1. Zn2SnO4 (P4122) with Mo at 1.5×10²¹ cm⁻³ on 12.5% of Sn sites, non-SOC calculation, ordered array of neutral impurities, host at its undoped r2SCAN lattice constants: TASK on r²SCAN geometries (remark: not checked against measurements) computed average energy of the lowest majority-spin Mo d gap state above the VB edge 1.92 eV, computed bottom of the lowest majority-spin Mo d level in the gap (above the valence band edge) 1.82 eV, computed top of the lowest majority-spin molybdenum d state in the gap, referenced to the valence band top 2.01 eV, occupation of the lowest majority-spin Mo d level in the band gap 100 %, share on Mo of the lowest majority-spin Mo d level in the gap 73 %